ordered MgSe0.5Te0.5 (I-42d), at 3 GPa
functional: vdW-DF
computed band gap Eg: 2.73 eV

CdKNaS2Se2Si (P1)
functional: DFT (PBEsol)
directionally averaged hole effective mass (harmonic mean): 0.881 m₀